compound	case	method	remark	quadrupole coupling C_Q of ¹⁷O [MHz]
amorphous InGaZnO<sub>4</sub> generated with a cooling rate of 3 K/ps	O atom (bonded to 3 Ga; 2.80 Å from the defect) at an O vacancy (charge +2; the missing O was bonded to 1 In and 2 Ga; nearest metals Ga at 2.2 Å, In at 2.5 Å, Ga at 2.7 Å, Ga at 3.2 Å and In at 3.7 Å)	HSE06 on r2SCAN geometries	such values missed their lab check; a learned potential made the glass; includes a lasting rearrangement of the glass	4.40